1. alpha-cristobalite SiO2 (101) surface, single silanol coverage 4.9 /nm², reaction O-SiH2(NEt2)* + H2O + H2O → O-SiH2(OH)* + HNEt2 + H2O (co-reactant's ligand exchange; following O-H* + SiH2(NEt2)2 → O-SiH2(NEt2)* + HNEt2; the grafted Si is bonded to one O of the surface), surface supercell of 1.63 nm²: r2SCAN+rVV10 formed Si-O bond length in the final state (FS) 1.64 Å
2. hydroxylated (001) surface of monoclinic HfO2, bearing 7.6 bridging OH groups per square nanometre, reaction O-H* + SiMe3(NMe2) → O-SiMe3* + HNMe2 (first ligand exchange), surface supercell of 1.06 nm²: r2SCAN+rVV10 formed Si-O bond length in the final state (FS) 1.66 Å
3. clean a-Al2O3 surface, reaction SiMe3(NMe2) → SiMe3* + NMe2* (SiMe3(NMe2) = (dimethylamino)trimethylsilane), supercell area of 1.11 nm²: r2SCAN+rVV10 (remark: one patch of a glass that a learned potential made) final-state (FS) bond length of the new Si–O bond 1.71 Å, final-state (FS) bond length of the new N–Al bond 1.80 Å
4. Si(100)-(2×1), with one H on each dimer atom, etch step (*Si)2Si(OH)2 + OH(g) → (*Si)Si(OH)3 + *Si• (OH• breaking the Si-Si back bond; once the site has reacted with 1 H2O), 1.18 nm² cell: r2SCAN+rVV10 d_Si-O (new bond, product) 1.62 Å
5. amorphous Si2N2O with 1.7 NH2, 3.4 OH and 3.4 NH per nm², reaction O-H* + SiH3Cl → O-SiH3* + HCl, 1.18 nm² cell: r2SCAN+rVV10 (remark: its edge-sharing tetrahedra may be unusually reactive; one patch of a glass that a learned potential made; the slab has a lower form) final-state (FS) bond length of the new Si–O bond 1.62 Å
6. Si0.5Ge0.5(100), with OH on each dimer's Si and H on its Ge, on alternate sides of the row, etch step (*Ge)(*GeH)(*Si)Si(OH) + H2O(g) → (*Ge)(*GeH)Si(OH)2 + *SiH (H2O breaking the Si-Si back bond), at the Si that starts bonded to O at 1.66, Si at 2.36, Ge at 2.40 and Ge at 2.47 Å, whose 2.36 Å bond breaks, 1.22 nm² cell: r2SCAN+rVV10 (remark: one random arrangement of the alloy) equilibrium length of the product's new Si-O bond 1.65 Å, equilibrium length of the product's new Si-H bond 1.49 Å
7. β-phase Si3N4 (10-10) surface functionalized with NH2 at 4.5 groups/nm² and NH at 4.5 groups/nm², etch step (*N)3Si(NH2) + H2O(g) → (*N)3Si(OH) + NH3(g) (H2O replacing NH2), in-plane cell area of 1.32 nm²: r2SCAN+rVV10 equilibrium length of the product's new Si-O bond 1.64 Å
8. Cu2O(100) with bridging OH at an areal density of 5.6/nm², standing in for copper's native oxide, reaction O-H* + SiMe3(NMe2) → O-SiMe3* + HNMe2 (SiMe3(NMe2) = (dimethylamino)trimethylsilane), supercell area of 1.43 nm²: r2SCAN+rVV10 final-state (FS) bond length of the new Si–O bond 1.65 Å
9. TiN(111), with a full layer of O in the places of the next N, and H on one O in three, reaction O-H* + SiMe3(NMe2) → O-SiMe3* + HNMe2 (SiMe3(NMe2) = (dimethylamino)trimethylsilane), 0.93 nm² cell: r2SCAN+rVV10 final-state (FS) bond length of the new Si–O bond 1.70 Å
10. amorphous InGaZnO4 with 6.9 OH groups per square nanometer, reaction O-H* + O-SiCl3* → (O)2SiCl2* + HCl (later ligand exchange; following O-H* + SiCl4 → O-SiCl3* + HCl; the grafted Si is bonded to one O of the surface), surface supercell of 1.16 nm²: r2SCAN+rVV10 (remark: may be largely strain; one patch of a glass that a learned potential made) formed Si-O bond length in the final state (FS) 1.60 Å